Calculations on GeC4Si3 [P3m1] (under 20 GPa pressure) with PBE yield a lattice parameter a of 3.042 Å, a lattice constant c of 10.22 Å, a mass density of 4.155 g cm⁻³, an average nearest-neighbor distance of 1.789 Å, a shortest Si nearest-neighbour distance of 1.830 Å and a distance from silicon to the furthest atom in its first coordination sphere of 1.871 Å. Calculations on GeSi3 [P3] with PBE yield a lattice parameter a of 6.760 Å, a lattice constant c of 6.444 Å, a mass density of 3.065 g cm⁻³ and an average nearest-neighbor distance of 2.380 Å. With PBE+D3(BJ), we obtain for PdTeSe [P3m1] a lattice parameter a of 3.903 Å, a lattice constant c of 4.852 Å, a mass density of 8.119 g cm⁻³ and an average nearest-neighbor distance of 2.612 Å. With PBEsol, we obtain for w-BN [P63mc] (+0.75% biaxial strain in the (0001) plane) a lattice parameter a of 2.561 Å, a lattice constant c of 4.201 Å, a mass density of 3.453 g cm⁻³, an average nearest-neighbor distance of 1.570 Å, a shortest N nearest-neighbour distance of 1.570 Å and a distance from nitrogen to the furthest atom in its first coordination sphere of 1.574 Å. Measurements on unstrained BN (wurtzite, P63mc) find a = 2.55 Å (300 K) and a density of 3.48 g/cm³ (300 K).